Calculated properties

At the r2SCAN meta-GGA level, Ti<sub>2</sub>NbAl<sub>5</sub> in #123 shows a modulus of rigidity of 91 GPa and a Young's modulus of elasticity of 221 GPa.